Calculated properties

crystal  space group  system  method  lattice constant a [Å]  lattice constant c [Å]  mean distance from the doped site to its 4 nearest neighbours [Å]  change in volume per atom [%]
Cu3NbSeTe3  R3m  Cl at the Se position, on 1 of 4 sublattice sites  r²SCAN  8.284  10.34  2.607  0.194